Formula	Space group	Theory	Remark	Energy of mixing from Mo2CrPdN and W2CrPdN in the P4/mmm structure [meV/atom]
MoWCrPdN	Pmmm	SCAN	doubtful: it includes the strain energy of another functional's geometry	31.46